| compound | system | method | remark | binding-energy shift of the Zr 3d photoemission peak from its position in the defect-free material [eV] |
|---|---|---|---|---|
| zircon-type ZrSiO₄ | interstitial H, charge -1, atom: Zr with 8 O at 2.13 to 2.29 Å, 4.1 Å from the defect | HSE06 ΔSCF on r²SCAN geometries | such values missed their lab check, which had only other elements | -0.56 |